| Formula | System | Theory | Remark | Core-level C 1s binding-energy shift (relative to C bonded to 2 C and 2 Co in gaseous CCTBA) [eV] |
|---|---|---|---|---|
| fluorinated monoclinic HfO2(-111) surface (18.3 F/nm²) | C atom (bonded to 2 C and 2 Co) of intact adsorbed dicobalt hexacarbonyl tert-butylacetylene, coverage 0.76 per nm² | HSE06 ΔSCF on r2SCAN+rVV10 geometries | not checked against measurements; the surface is metastable, as it has a lower form; a bond of the surface opens; less sure, as electrons probably drifted into a level that the hole pulls down | 0.15 |